ordered YW<sub>0.5</sub>Mo<sub>0.5</sub>B<sub>4</sub> (space group Pmc2<sub>1</sub>) | r²SCAN | bulk elastic modulus: 225 GPa
Mo<sub>2</sub>Tc (space group I4/mmm), (1 1 6)-oriented surface | r²SCAN+rVV10 | workfunction: 4.27 eV
Mg2Nb2O7 (space group C2/c), temperature: 300 | HSE06 | lattice contribution to the thermal conductivity at room temperature, maximum over all directions (Boltzmann transport, HSE06): 6.94 W/m-K | κ<sub>L</sub>,avg (300 K, isotopically pure, BTE, HSE06): 6.26 W/m-K | four-phonon scattering rate normalized to the total rate for heat-carrying phonons at room temperature (BTE at the HSE06 level): 4.8 % | mean free path above which phonons carry half of the heat at room temperature (Boltzmann transport, HSE06): 25.7 nm | lattice thermal conductivity κ<sub>a</sub> at room temperature (Boltzmann transport, HSE06 hybrid functional): 6.78 W/m-K | phononic thermal conductivity κ<sub>ph</sub> parallel to the crystallographic b axis at room temperature from the BTE at the HSE06 level: 5.81 W/m-K
K<sub>2</sub>TlGaSn<sub>4</sub> (space group Cc) | r²SCAN | G: 25 GPa | E-modulus: 59 GPa